ordered Hf0.5Zr0.5Se2 (space group I41/a) was studied in SevenNet-0+D3(BJ) (machine-learned potential), where its average volume per atom equals 23.0 Å3/atom.
Within PBEsol+D3, ordered Mg0.25Zn0.75O (space group P3m1) (biaxially strained by +1.6% in the (0001) plane) is found to have an average volume per atom of 11.8 Å3/atom.